Calculated properties

CO2 on an otherwise clean Ti(0001) surface, intact molecule, surface coverage 0.84 nm^-2 by rev-vdW-DF2 (remark: the same calculation in r2SCAN+rVV10 missed its lab check; the program warned about an electronic state) → adsorption energy (negative if bound) -3.73 eV
Cl adatom on P-precovered (10.2 per nm²), Si-terminated IrSi(011) (axes b < a < c), A = 1.57 nm² by r2SCAN+rVV10//rev-vdW-DF2 (remark: the same calculation in rev-vdW-DF2 missed its lab check on clean surfaces; the surface itself rearranges; the layer rearranges into a higher form than its reference, and a lower one may exist; an adsorbed state may be short-lived) → adsorption energy (negative if bound) -2.60 eV, change in adsorption energy from the clean surface (positive if weaker) 1.20 eV
AlH(CH3)2 adsorbed on Al-terminated γ-TiAl(110) precovered with 8.8 Cl per nm², A = 1.37 nm² by rev-vdW-DF2 (remark: this method missed its lab check on clean surfaces; the surface itself rearranges; the layer rearranges into a lower form than its reference; it may split as it lands; the layer has a lower arrangement that the search missed; the search may have missed a lower arrangement of the layer; may include a further rebuilding of the surface; the layer is metastable) → adsorption energy (negative if bound) -1.48 eV
Ru(EtCp)2 adsorbed on amorphous Al2O3 with 7.2 F per nm², intact molecule, surface coverage 0.45 nm^-2 by rev-vdW-DF2//r2SCAN+rVV10 (remark: not checked against measurements; one small patch, and a learned potential made the glass; the surface is metastable, as it has a lower form) → adsorption energy (negative if bound) -1.15 eV
CH3OH adsorbed on Al-terminated Ni2Al3(10-11) by r2SCAN+rVV10//rev-vdW-DF2 (remark: the same calculation in rev-vdW-DF2 missed its lab check) → adsorption energy (negative if bound) -1.03 eV, formation energy (against CH4(g), H2O(g) and H2(g)) 0.25 eV
CH2CHCHCH2 adsorbed on Hf/N-terminated HfN(100) by optB88-vdW//rev-vdW-DF2 (remark: the same calculation in rev-vdW-DF2 missed its lab check) → adsorption energy (negative if bound) -2.56 eV, formation energy (against CH4(g) and H2(g)) 2.14 eV
SiI4 bound to the Si-terminated (210) face of HfSi (unit cell with b < c < a) by rev-vdW-DF2 (remark: this method missed its lab check; an adsorbate has partly split; a pose with a barely broken bond is lower; some starts fell apart, so it may be short-lived) → adsorption energy (negative if bound) -3.47 eV, formation energy (against HI(g), SiH4(g) and H2(g)) -6.14 eV
CoCp(CO)2 adsorbed on bare β-Si3N4(0001), coverage 0.67 per nm², intact by rev-vdW-DF2//r2SCAN+rVV10 (remark: not checked against measurements; the surface is metastable, as it has a lower form) → adsorption energy (negative if bound) -5.85 eV
SiH2Cl2 on a GaAs(110) slab terminated by one OH per top Ga atom and one H per top As atom, intact molecule, surface coverage 0.74 nm^-2 by HSE06-D3//r2SCAN+rVV10 (remark: not checked against measurements; the surface is metastable, as it has a lower form; at best metastable, as a reacted form is lower in r2SCAN+rVV10) → adsorption energy (negative if bound) -0.81 eV
CH3CH2CH3 adsorbed on the Si/Ti-terminated Ti5Si3(0001) surface by RPBE//rev-vdW-DF2 (remark: the same calculation in rev-vdW-DF2 missed its lab check; the program warned about an electronic state) → adsorption energy (negative if bound) 0.24 eV, formation energy (against CH4(g) and H2(g)) 1.84 eV
octafluorocyclobutane adsorbed on chlorinated monoclinic HfO2(-111), with 2.3 terminal Cl and 6.9 bridging Cl per nm², intact molecule, surface coverage 0.76 nm^-2 by ωB97M-V//r2SCAN+rVV10 (remark: not checked against measurements) → adsorption energy (negative if bound) -0.38 eV
CH3OH adsorbed on Ru(0001) precovered with 1.3 cod per nm², 1.59 nm² cell, cod: 1,5-cyclooctadiene by rev-vdW-DF2 (remark: this method missed its lab check on clean surfaces) → adsorption energy (negative if bound) -0.61 eV